PBEsol run on ordered Zr₀.₂Ti₀.₈N(100) [No. 12], 4.4 Å film finished: density of states within about 0.2 eV of the Fermi level = 0.483 states/eV per atom
LDA run on PtBi2 [I4/mmm], (100) surface, 8.5 Å film (remark: doubtful: it includes the strain energy of another functional's geometry) finished: surface energy = 0.76 J/m²
r2SCAN run on SnPbS₂(110) [No. 123], 5.8 Å film finished: calculated smallest direct gap = 1.666 eV
PBE run on In₄PAs₂Sb [No. 38], neutral antimony-on-indium antisite defect (Sb_In) (next to 2 As and 2 Sb), 32-atom cell finished: mean outward shift of the defect site's first shell of neighbours = 0.068 Å, largest shift of a host atom = 0.104 Å